DFT results

At the r2SCAN on r2SCAN+rVV10 geometries level, a surface O atom (bonded to H and Si, and to Al of the adsorbate; donating an H bond to O; 0.2 Å below the adsorbate-free surface's top heavy atom) beside intact adsorbed Al2Me6 on (101) face of alpha-cristobalite SiO2 carrying 4.9 hydroxyls per square nanometre as single silanols (surface coverage 0.61 nm⁻²) (remark: partly dissociated, with a bond stretched by over 18%) shows a Bader charge of O (ground state) of -1.57 e and a Bader charge of O (with the core hole, counting its charge) of -1.10 e.
According to PBEsol, H atoms dispersed at random in the lattice interstices of tetragonal MoSi2 (I4/mmm, #139) (defect-to-lattice-site ratio 3.2:100) has a shortest distance from H to the nearest H of 2.24 Å, a shortest distance from H to the nearest Mo of 1.84 Å, a shortest distance from H to the nearest Si of 1.78 Å, a shortest distance from Mo to the nearest Mo of 3.18 Å, a shortest distance from Mo to the nearest Si of 2.47 Å and a shortest distance from Si to the nearest Si of 2.47 Å.
At the optB88-vdW//r2SCAN+rVV10 level, the reaction O-H* + MoO2Cl2 → O-MoO2Cl* + HCl at a full inhibitor layer of butanoic acid (bound by nPrCOOH + OH* → C4H7O2* + H2O; 4.5 per nm²) on amorphous Al2O3 with 7.2 OH/nm² (surface cell area 1.11 nm²) (remark: not checked against measurements; one patch of a glass that a learned potential made; the slab has a lower form) shows a reaction energy (from the separated reactants to the separated products) of 1.34 eV.
According to HSE06-D3//r2SCAN+rVV10, AlMe3 adsorbed on bare Si(100), with buckled dimers (p(2×2)) (coverage 0.85 per nm², reacted: split into AlC2H6 (on Si) and CH3 (on Si), 1 Al-C bond opened) (remark: the same calculation in r2SCAN+rVV10 missed its lab check) has a reactive adsorption energy (against half a free Al2Me6 molecule) of -2.36 eV.
According to HSE06-D3(BJ)//r2SCAN+rVV10, the etch step (*Ge)3GeH + HF(g) → (*Ge)3GeF + H2(g) (HF replacing H) on H-terminated Ge(111) (one H per surface Ge atom) (cell area 1.25 nm²) (remark: its k-points omit Γ, so the gap may be too wide) has a lowest unoccupied level of the slab (after the step, with any gaseous product gone, relative to vacuum) of -3.36 eV.
According to r2SCAN, a Si dangling bond (backed by two O and one Si) near the interface of SiO2 on Si(110) (1.4 Å into the amorphous SiO2 from interface 1, total charge 0, reaction: Si• + NH3 → Si-NH2 + H) (remark: one path at one site in one model; the released atom ends up bonded, not free; an end point may not be fully relaxed; the path dips below its end; not checked against measurements) has an energy of the final state relative to the neutral dangling bond alone and NH3 in the gas of -0.28 eV.
At the B2GP-PLYP-D3(BJ)//ωB97X-D3(BJ) level, gaseous Mo(PH3) (name: (phosphine)molybdenum) (remark: not checked against measurements; a species has a lower, rearranged form; the ion is at best metastable) shows an adiabatic electron affinity of 0.28 eV.
According to RPBE-D3//r2SCAN+rVV10, MoO2Cl2 on the clean rutile SnO2(110) surface (coverage 0.78 per nm², reacted: split into MoO2Cl (on O and Sn) and Cl (on Sn), 1 Mo-Cl bond opened) (remark: not checked against measurements; depends on the slab's thickness; other products may be lower) has a reactive adsorption energy from the gas (negative if exothermic) of -2.27 eV.